Computed values

Compound  Symmetry  System  Functional  d_min(B-Al) [Å]  d_min(B-Sc) [Å]  B–vacancy distance (vacancy on the nearest ideal Al site) [Å]
Al3Sc  Pm-3m  B trapped at a vacancy of Al, B next to 4 Al and 4 Sc  r2SCAN  2.38  2.87  0.69